First-principles data

VFe4Co intermetallic in P3m1, No. 156 by r2SCAN meta-GGA => volume 11.9 Å3/atom